Formula, Space group, Case, Functional, Theoretical lowest direct bandgap [eV]
Au2CdGeS4, Pmn21, on the lattice of Au2ZnGeS4, DFT-HSE06, 2.138